With r²SCAN, we obtain for IrPTe (Pbca) an effective mass of electrons of 0.50 mₑ.
With r²SCAN, we obtain for bismuth tantalate (BiTaO4) (Pnna) an effective mass of electrons of 1.10 mₑ.
Calculations on LiAcNpO5 (C2/c) with r²SCAN yield an effective mass of electrons of 5.10 mₑ.
Calculations on Ag3CuCl4 (I-42m) with r²SCAN+rVV10 yield an effective mass of electrons of 0.29 mₑ.
With r²SCAN+rVV10, we obtain for Na3TlPa2Se6 (C2/m) an effective mass of electrons of 6.70 mₑ.
With r²SCAN, we obtain for Pb4Sn3WO13 (R3m) an effective mass of electrons of 0.35 mₑ.
With r²SCAN+U, we obtain for SrCaMn2O6 (I-42m) an effective mass of electrons of 0.46 mₑ.
With r²SCAN+rVV10, we obtain for C6H13InO3 (P1) an effective mass of electrons of 2.70 mₑ.